Calculated properties

* barium sulfide (BaS) (P6_3/mmc, No. 194): r2SCAN+rVV10 hull distance 64 meV/atom, cohesive energy per atom 5.04 eV atom⁻¹, ρ_calc 4.38 g/cm³ [lab value: BaS (Fm-3m): cohesive energy = 226 kcal/mol, or 4.9 eV per atom (298 K); BaS (cubic, Fm-3m): density = 4.3 g/cm³ (293 K)]
* Eu2Ta2O7 (Cmcm, No. 63): r2SCAN formation enthalpy -3.30 eV atom⁻¹
* ScTiZn6 (P-6m2, No. 187): r2SCAN reflectance (λ = 450 nm) 50 %, reflectance (λ = 550 nm) 49 %, reflectance (λ = 633 nm) 52 %, reflectance (λ = 650 nm) 53 %
* Pd6CuTe (C2/m, No. 12): r2SCAN absorption cross section per unit volume of a small sphere in water from 400 to 700 nm 18 μm²/μm³, absorption cross section per unit volume of a small sphere in water from 700 to 1350 nm 4.0 μm²/μm³
* α-lanthanum metaborate: r2SCAN hole effective mass at 2° from the normal to the bc plane 1.2 m0, mh* along b 7.8 m0, hole effective mass at 2 degrees from the crystallographic c direction 13 m0
* LaScGa6 (P4/mmm, No. 123): r2SCAN CIELAB lightness L* 88, redness (a*) -1, b* 2, CIELAB chroma C* 2
* Sr3Cu2Cd2Sb4 (P-3m1): r2SCAN+rVV10 shifted to the HSE06 gap calculated onset–gap separation (E_onset − E_gap) 0.80 eV, absorption threshold for vertical transitions at α = 10 μm⁻¹ 2.15 eV, direct absorption coefficient at 589 nm 6.8 per μm, theoretical maximum power conversion efficiency of a 0.5 μm thick solar cell from direct absorption 12.0 %
* Ac2PH2Br (P-3m1, No. 164): r2SCAN calculated minimum vertical gap between the valence and conduction bands 1.96 eV, calculated electronic band gap Eg with SOC included 1.95 eV
* ordered ZnTe0.5Se0.5 (I-42d, No. 122): r2SCAN+rVV10 K/G 2.17, vl 4.15 km s⁻¹, transverse speed of sound 2.22 km s⁻¹, mean sound velocity vm 2.48 km s⁻¹, Debye temperature TD 252 K, κL,min 0.56 W/m-K
* Zr2Au3Al4 (Cmce): r2SCAN absorption cross section per unit volume of a small sphere in water from 400 to 700 nm 14 μm²/μm³, absorption cross section per unit volume of a small sphere in water from 700 to 1350 nm 5.3 μm²/μm³
* C6H3F3 (C2/c, No. 15): r2SCAN+SOC spin splitting ΔEVB 0.00 meV, valence-band spin-splitting constant 0.00 eV Å, magnitude of the conduction-band spin splitting 0.00 meV, conduction-band spin-splitting coefficient α 0.00 eV Å
* Tm6ReO12 (R-3, No. 148): r2SCAN shifted to the HSE06 gap long-wavelength refractive index 2.07, high-frequency dielectric constant 4.30, refractive index at 589 nm 2.07, birefringence Δn at long wavelengths 0.047, refractive-index anisotropy at 589 nm 0.003, absorption threshold for vertical transitions at α = 1 μm⁻¹ 1.79 eV
* Ba2Cu2Al3 (C2/m): r2SCAN wavelength of the dip in reflectivity 420 nm, reflectivity at the dip 50 %
* Y4AgZnAl2 (R-3m, No. 166): r2SCAN plasma energy ħω_p 3.08 eV, √⟨v_F²⟩ 3.45 ×10⁵ m/s, ρλ 20.6 ×10⁻¹⁶ Ω m², lowest plasma frequency ωp 3.06 eV, max. plasma freq. 3.11 eV, ρ0λ along the best axis 20.5 ×10⁻¹⁶ Ω m²
* YScAgAu (F-43m, No. 216): r2SCAN N(EF) with SOC 0.59 per eV per atom
* La5C2Br9 (Pnma): r2SCAN+rVV10 hole effective mass along c 2.0 m0, effective hole mass parallel to a 2.4 m0, mh* along b 4.1 m0
* Rb2KTlF6 (P2_1/c, No. 14): r2SCAN volume 19.6 Å³/atom
* Ag6AuSn (P-6m2): r2SCAN plasma energy ħω_p 5.75 eV, √⟨v_F²⟩ 9.65 ×10⁵ m/s, ρλ 14.9 ×10⁻¹⁶ Ω m², lowest plasma frequency ωp 5.27 eV, max. plasma freq. 6.61 eV, ρ0λ along the best axis 11.6 ×10⁻¹⁶ Ω m²
* La8Rh5Au (I-4, No. 82): r2SCAN closest La–Rh contact distance 2.78 Å, closest La–Au contact distance 3.01 Å
* CPO2NF2 (I-4): r2SCAN+SOC spin splitting ΔEVB 0.00 meV, magnitude of the conduction-band spin splitting 0.00 meV
* TiWIr6 (P4/mmm, No. 123): r2SCAN CIELAB lightness L* 84, redness (a*) 0.00, b* -1, CIELAB chroma C* 1
* Ca2Pd3GaAl4 (P-4m2, No. 115): r2SCAN calcium 3d density of states at the Fermi energy per eV per calcium atom 0.46, palladium 4d density of states at the Fermi energy per eV per palladium atom 0.20, gallium 4s density of states at the Fermi energy per eV per gallium atom 0.035, gallium 4p density of states at the Fermi energy per eV per gallium atom 0.28, aluminum 3p density of states at the Fermi energy per eV per aluminum atom 0.55
* La6MgZn5 (Immm, No. 71): r2SCAN spectral width of the indefinite-permittivity range 0.00 eV, ⟨ε2^inter⟩ (800–2500 nm) 32
* TiPdPt4 (Cmmm): r2SCAN reflectance (λ = 450 nm) 64 %, reflectance (λ = 550 nm) 68 %, reflectance (λ = 633 nm) 65 %, reflectance (λ = 650 nm) 64 %